Simulation summary

- AlAsGa₂P₂ (#119), at 4 GPa: PBEsol volume 20.1 Å³/atom